PBEsol gives the (110) surface of Nb2WMo (space group Fm-3m) (9.0 Å film) an E_vac − EF of 4.60 eV.